Calculated properties

When Ca6 S5 Se1 (space group P-62m) is calculated with PET-OMat-S+D3(BJ) (machine-learned potential), the volume is 23.2 Å³ per atom.
We ran HSEsol on ThCr2Si2-type GdIr2Si2 ((001) plane strained biaxially by -2%) and found that its density of states within about 0.4 eV of the Fermi level is 0.247 states/eV per atom, its largest spin moment on one atom is 7.148 μB, its energy relative to the unstrained cell is 18.61 meV/atom and its mean in-plane stress, positive in tension is -9.464 GPa.
When Bi1 In2 N1 (space group P4/nmm) is calculated with hybrid DFT (HSE06), the density of states within about 0.2 eV of the Fermi level is 0.349 states/eV per atom.
When Cs3BO3 (space group P63/m) is calculated with MACE-MPA-0+D3(BJ) (machine-learned potential), the elastic constant C44 is 7.04 GPa, the Poisson's ratio (Hill average) is 0.274, the longitudinal speed of sound in a polycrystal is 2.431 km/s, the transverse speed of sound in a polycrystal is 1.356 km/s and the elastic Debye temperature is 146.4 K.